Formula  Symmetry  System  Method  net magnetization [μ_B/atom]
MnFeNi6  P4/mmm  under biaxial strain of +2% in the (001) plane  WC  1.24
WReS4  P-6m2  -  LDA  0.05